Formula, Space group, System, Functional, Remark, Result
Ti10PtSb5, I422, "v_Ti× (6-fold site), supercell of 32 atoms", r2SCAN, -, density of states within about 0.4 eV of the Fermi energy 0.900 states/eV per atom
Al5P4As, Cm, "v_Al× (site 1 of 5), 50-site supercell, all Δμ = 0 relative to the elemental phases", HSE06, doubtful: it includes the strain energy of another functional's geometry, ΔE_f 5.35 eV